DFT results

CsInPo2 in I4/mcm / an optimally tuned hybrid (PBE-based) / short-range HFX fraction αSR (tuned) 33.0 % / position variance ⟨r²⟩ − ⟨r⟩² of the tuning Wannier function 3.72 Å²
tetragonal TlInSe2 in I4/mcm / an optimally tuned hybrid (PBE-based) / short-range HFX fraction αSR (tuned) 26.3 % / position variance ⟨r²⟩ − ⟨r⟩² of the tuning Wannier function 3.32 Å²
monoclinic RbPO3 in C2/c / an optimally tuned hybrid (PBE-based) / short-range HFX fraction αSR (tuned) 36.5 % / position variance ⟨r²⟩ − ⟨r⟩² of the tuning Wannier function 0.88 Å²
tetragonal Ga2TeSe2 in I41md / an optimally tuned hybrid (PBE-based) / short-range HFX fraction αSR (tuned) 34.4 % / position variance ⟨r²⟩ − ⟨r⟩² of the tuning Wannier function 3.00 Å²
triclinic W9Se13S17 in P1 / an optimally tuned hybrid (PBE-based) / short-range HFX fraction αSR (tuned) 31.7 % / position variance ⟨r²⟩ − ⟨r⟩² of the tuning Wannier function 2.10 Å²
orthorhombic BaO in Amm2 / an optimally tuned hybrid (PBE-based) / short-range HFX fraction αSR (tuned) 23.9 % / position variance ⟨r²⟩ − ⟨r⟩² of the tuning Wannier function 2.06 Å²